HfNiSi2 (space group Pmn21) by LDA (VWN) → N(E) within ~0.2 eV of EF 0.284 states/eV per atom